Formula & Space group & Theory & Remark & Formation energy per atom [eV/atom] \\
\hline
Pt$_3$Ru$_3$GeSi$_2$ & P$\bar{6}$2m & r2SCAN & - & -0.32 \\
YGa2Cu3O6 & C2/m & MACE-MPA-0 (machine-learned potential) & - & -1.76 \\
Ba4ZnCd3Sn4 & Imm2 & MACE-MPA-0 (machine-learned potential) & - & -0.53 \\
Ti$_4$Cr$_4$C$_3$N & I4mm & MACE-MPA-0 (machine-learned potential) & - & -0.74 \\
Ba$_2$SrO$_3$ & Cmcm & r2SCAN+D3(BJ) & - & -2.84 \\
Ta3Au2 & I4/mmm & SevenNet-l3i5 (machine-learned potential) & - & -0.15 \\
In2SSeTe & P2_1/m & r2SCAN+D3(BJ) & - & -0.60 \\
ordered BaAl$_2$Si$_{1.5}$Sn$_{0.5}$ & P$\bar{4}$m2 & PBEsol+D3 & - & -0.28 \\
CoRhIn$_2$O$_8$ & P$\bar{1}$ & HSE06 & - & -0.84 \\
Mg$_2$Ir$_3$Zn$_3$ & Amm2 & HSE06 & doubtful: it includes the strain energy of another functional's geometry & -0.32 \\
HfMo$_2$PtS$_8$ & C2/m & LDA & doubtful: it includes the strain energy of another functional's geometry & -0.89 \\
Mg4NbO5 & I4/m & HSE06 & - & -2.28 \\